VTiZrN$_3$ in P3m1, neutral Zr$_\text{V}$, supercell of 24 atoms / TPSS / D(E) averaged from about 0.4 eV below to about 0.4 eV above E$_F$ 0.461 states/eV per atom / spin polarisation of the electronic states near the Fermi level 11.58 % / total magnetic moment per cell 1.676 Bohr magnetons / highest spin moment of any atom 0.615 Bohr magnetons
α-TiCl$_3$, ultrathin sheet, 1 ML / LDA / net magnetic moment μ 0.25 Bohr magnetons per atom
Ti$_7$HfSi$_8$ in Pm, neutral V$_\text{Ti}$ (site 6 of 7), 32-atom supercell, referenced to the pure elements / optB86b-vdW (remark: doubtful: it includes the strain energy of another functional's geometry) / defect formation enthalpy ΔH$_f$ 3.38 eV
Cd$_2$SeTe in P3m1 / r2SCAN / calculated largest spacing between adjacent energy levels near the Fermi level 0.654 eV / calculated E$_{gap}$ (HOMO-LUMO) 0.654 eV
(101)-oriented RhZr$_2$ surface in I4/mcm, film thickness 8.4 Å / PBEsol / surface energy γ 1.94 J m⁻²
Ba2FeTaO6 in P4/mmm, H substituting for O (next to 2 Fe), 8.33% H / LDA / D(E) averaged from about 0.4 eV below to about 0.4 eV above E$_F$ 0.220 states/eV per atom / spin polarisation of the electronic states near the Fermi level -77.99 %
(010)-oriented WNb surface in Cmmm, film thickness 9.0 Å / PET-MAD-S 1.6 (machine-learned potential) / surface energy γ 2.81 J m⁻²
GaScO$_3$ in R3c, Cd$_\text{Ga}$, 1 in every 8 substituted / LDA / total magnetic moment per cell 1 Bohr magnetons / highest spin moment of any atom 0.110 Bohr magnetons